Computed values

| formula | symmetry | method | result |
|---|---|---|---|
| Ag$_8$BaS$_5$ | P2$_1$/m | r²SCAN | elastic constant C$_{46}$ 0.5 GPa |
| MgSi | Cmcm | r²SCAN | elastic constant C$_{44}$ 3.6 GPa; elastic constant C$_{55}$ 26.9 GPa; elastic constant C$_{66}$ 20.1 GPa |
| Sn$_5$La$_8$Te | I-4 | r²SCAN | elastic constant C$_{11}$ 94.9 GPa; elastic constant C$_{12}$ 28.7 GPa; elastic constant C$_{13}$ 27.0 GPa; elastic constant C$_{33}$ 92.7 GPa; elastic constant C$_{44}$ 21.4 GPa; elastic constant C$_{66}$ 22.4 GPa |
| NbSr$_2$O$_3$N | Cmcm | r²SCAN | elastic constant C$_{44}$ 92.7 GPa; elastic constant C$_{55}$ 63.9 GPa; elastic constant C$_{66}$ 64.4 GPa |
| ZrGe$_2$ | Fddd | r²SCAN | elastic constant C$_{11}$ 238 GPa; elastic constant C$_{12}$ 31.2 GPa; elastic constant C$_{13}$ 83.0 GPa; elastic constant C$_{22}$ 230 GPa; elastic constant C$_{23}$ 37.6 GPa; elastic constant C$_{33}$ 316 GPa |
| Ag2BeGeS4 | I-4 | r²SCAN | elastic constant C$_{11}$ 98.8 GPa; elastic constant C$_{12}$ 62.1 GPa; elastic constant C$_{13}$ 60.1 GPa; elastic constant C$_{33}$ 81.3 GPa; elastic constant C$_{44}$ 23.8 GPa; elastic constant C$_{66}$ 37.3 GPa |
| SrMgF4 | Cmc21 | r²SCAN | elastic constant C$_{11}$ 177 GPa; elastic constant C$_{12}$ 40.4 GPa; elastic constant C$_{13}$ 70.1 GPa; elastic constant C$_{22}$ 95.1 GPa; elastic constant C$_{23}$ 44.1 GPa; elastic constant C$_{33}$ 113 GPa |
| Nb$_2$SnO$_6$ | C2/c | r²SCAN | elastic constant C$_{44}$ 73.5 GPa; elastic constant C$_{55}$ 56.5 GPa; elastic constant C$_{66}$ 57.9 GPa; elastic constant C$_{15}$ 29.4 GPa; elastic constant C$_{25}$ 0.4 GPa; elastic constant C$_{35}$ 29.1 GPa |
| ZnC | P-3m1 | r2SCAN+rVV10 | elastic constant C$_{11}$ 527 GPa; elastic constant C$_{12}$ 105 GPa; elastic constant C$_{13}$ 7.5 GPa; elastic constant C$_{33}$ 34.0 GPa; elastic constant C$_{44}$ 3.3 GPa; elastic constant C$_{14}$ 1.7 GPa |
| NiPd2Te2 | Ibam | r²SCAN | elastic constant C$_{11}$ 143 GPa; elastic constant C$_{12}$ 69.3 GPa; elastic constant C$_{13}$ 78.5 GPa; elastic constant C$_{22}$ 103 GPa; elastic constant C$_{23}$ 98.4 GPa; elastic constant C$_{33}$ 182 GPa |
| Bi$_6$Sr$_4$O$_{19}$ | I23 | r²SCAN | elastic constant C$_{11}$ 134 GPa; elastic constant C$_{12}$ 14.6 GPa; elastic constant C$_{44}$ 19.2 GPa |
| WPt2 | Immm | r²SCAN | elastic constant C$_{44}$ 201 GPa; elastic constant C$_{55}$ 98.9 GPa; elastic constant C$_{66}$ 179 GPa |
| ZnPt$_4$Mg$_3$ | I4/mmm | r²SCAN | elastic constant C$_{11}$ 229 GPa; elastic constant C$_{12}$ 108 GPa; elastic constant C$_{13}$ 127 GPa; elastic constant C$_{33}$ 179 GPa; elastic constant C$_{44}$ 87.7 GPa; elastic constant C$_{66}$ 96.2 GPa |
| Bi$_3$Sr$_6$O$_2$ | I4/mmm | r2SCAN+rVV10 | elastic constant C$_{11}$ 57.8 GPa; elastic constant C$_{12}$ 43.4 GPa; elastic constant C$_{13}$ 24.8 GPa; elastic constant C$_{33}$ 73.9 GPa; elastic constant C$_{44}$ 17.9 GPa; elastic constant C$_{66}$ 37.1 GPa |
| Hf$_2$ON$_2$ | P1 | r²SCAN | elastic constant C$_{44}$ 108 GPa; elastic constant C$_{55}$ 105 GPa; elastic constant C$_{66}$ 104 GPa; elastic constant C$_{14}$ 0.0 GPa; elastic constant C$_{15}$ -0.4 GPa; elastic constant C$_{16}$ -0.8 GPa |
| La6BiAs2Se3 | C2/m | r2SCAN+rVV10 | elastic constant C$_{46}$ -10.9 GPa |